[PBEsol+DMFT] Fe₃ZnSb₈ (P2/m): largest paramagnetic-state d-shell local moment at long times = 0.650 μ_B, largest equal-time local magnetic moment of any d shell = 1.757 μ_B
[GGA-PBEsol] Pt₄Ni₅ (C2/m): heat of formation = -0.06 eV per atom
[r²SCAN] Ba2ZnSn (P21/m), (010) surface, 12.0 Å film: EA = 2.47 eV
[LDA] Te (Pm3̄m), (311) slab, slab thickness = 9.5 Å: E_vac − E_F = 4.93 eV; vs observed: Te (P3121): work function 4.7 eV (contact potential)
[r²SCAN] Ag₂GaBO₄ (I4̄): heat of formation = -1.50 eV per atom
[HSE06] Ca₂SnTe₃ (P3̄m1), (112̄0) slab, slab thickness = 6.7 Å: E_vac − E_VBM = 4.14 eV
[HSE06] Ir₃PtGe₄ (Pm), Al_Ge defect (next to 4 Ir and 2 Pt), 1 in every 16 substituted: energy of substitution = -0.50 eV
[HSE06] LuBiO₄ (C2/c): lattice parameter a = 7.194 Å, unit-cell parameter b = 11.01 Å, lattice parameter c = 5.188 Å, calculated density = 9.758 g/cc, average nearest-neighbour interatomic distance = 2.058 Å, interaxial angle β in the conventional cell = 132.1 degrees
[r²SCAN] Sc₄ZrN₄ (I4/m), V_Zr× defect, 36 atoms per supercell: density of electronic states g(E) within roughly 0.4 eV on either side of the Fermi level = 0.335 states/eV per atom
[WC] Rb₂PdCl₃I (Amm2) (remark: doubtful: it includes the strain energy of another functional's geometry): heat of formation = -1.35 eV per atom
[HSE06] Ta₆MoC₇ (C2/m), Sc_Ta defect (site 1 of 3), 1 in every 18 substituted (remark: doubtful: the cell isn't fully relaxed): energy of substitution = -0.89 eV
[GGA-PBEsol] Zn₃CdHg₂O₆ (Cm) (remark: doubtful: the gap is so narrow that the bands may be inverted): average electron effective mass = 0.21 m₀
[r²SCAN] NiZrGeAs (P4/nmm): density of electronic states g(E) within roughly 0.2 eV on either side of the Fermi level = 0.798 states/eV per atom
[r²SCAN] Cr₃C₂ (Cmcm), Cu_Cr defect (site 1 of 2), 1 in every 18 substituted: lattice parameter a = 2.809 Å, unit-cell parameter b = 9.156 Å, lattice parameter c = 6.892 Å, average distance from the dopant site to its 4 nearest neighbors = 2.013 Å, relative change in volume per atom = 0.541 %
[PET-OMat-S (machine-learned potential)] MgCu₃Ga₂ (P6₃/mmc), (101̄0) slab, slab thickness = 7.2 Å: surface energy σ = 1.14 J/m^2
[GGA-PBEsol] Sr₂CdO₃ (P3̄m1), (101̄0) slab, slab thickness = 9.2 Å: EA = 2.57 eV
[GGA-PBEsol] Ti₂MoAl₅ (P4/mmm), Hf_Ti defect (site 2 of 2), 1 in every 8 substituted: energy of substitution = 0.23 eV
[HSE06] Ca3Cu7Ga2 (C2/m), neutral Cu-on-Ga antisite, 36-atom cell, from the pure elements (remark: doubtful: it includes the strain energy of another functional's geometry): formation energy E_f = 0.44 eV
[r²SCAN] Ca₂MnBr₆, V_Ca× defect in a sheet, 27 atoms per supercell: E_vac − E_VBM = 7.06 eV
[GGA-PBEsol] In₂Ga₂P₃As (Cm), (010) slab, slab thickness = 8.1 Å: E_vac − E_VBM = 5.36 eV
[SCAN+rVV10] Rb4KF5 (I4/m), (100) surface, 8.8 Å film: EA = 0.47 eV
[r2SCAN+SOC] Ga₃NPSb (P3m1), (112̄0) slab, slab thickness = 3.7 Å: EA = 3.49 eV
[r2SCAN+SOC] LaRh₄Sn₆ (I4̄2m): density of electronic states g(E) within roughly 0.4 eV on either side of the Fermi level = 0.404 states/eV per atom
[BEEF-vdW] IrCo (I4₁/amd), V_Co× defect, 36 atoms per supercell: density of electronic states g(E) within roughly 0.4 eV on either side of the Fermi level = 1.283 states/eV per atom, spin polarization near E_F = -16.72 %, maximum site-projected spin moment = 1.049 μ_B
[r²SCAN] ScRuNiSi₂ (I4̄m2), V_Ru× defect, 25 atoms per supercell: mean radial shift ⟨Δr⟩ of the defect's first neighbours (negative if inward) = -0.208 Å, maximum displacement of a host atom from its unrelaxed position = 0.209 Å
[LDA] CaNi4Sn2 (I4/mcm), (101) surface, 10.9 Å film (remark: doubtful: it includes the strain energy of another functional's geometry): surface energy σ = 1.52 J/m^2
[HISS] YCoAl₂, thin (001)-oriented layer, roughly 14 Å in thickness, outermost Al sites occupied by Ge: density of electronic states g(E) within roughly 0.2 eV on either side of the Fermi level = 0.397 states/eV per atom
[rMS-RPBEl] Sn6GeSi5 (P3m1), neutral F interstitial, 36-atom cell, from the pure elements (remark: doubtful: it includes the strain energy of another functional's geometry): formation energy E_f = -2.06 eV
[LAK] SnSiGe₂ (Pm), V_Ge× defect (next to 2 Si and 2 Sn), 32 atoms per supercell, pure elements as reference (remark: doubtful: it includes the strain energy of another functional's geometry): formation energy E_f = 2.00 eV
[r2SCAN+D3(BJ)-ATM] Ge₂N₂O (Cm), Cd_Ge defect, 1 in every 12 substituted (remark: doubtful: it includes the strain energy of another functional's geometry): energy of substitution = 5.64 eV
[r²SCAN] Hf2Ru (I4/mmm): density of electronic states g(E) within roughly 0.4 eV on either side of the Fermi level = 0.927 states/eV per atom
[HSE06] Sr6ZnBi2 (P-62m), (10-10) surface, 22.9 Å film (remark: doubtful): density of electronic states g(E) within roughly 0.2 eV on either side of the Fermi level = 0.405 states/eV per atom